| Crystal | Symmetry | System | Theory | Result |
|---|---|---|---|---|
| IrSi2 | Fm-3m | - | rSCAN | theoretical band gap 0.00 eV |
| monoclinic sodium azide | - | at 6 GPa | PET-OMat-S (machine-learned potential) | volume 12.2 Å³ per atom |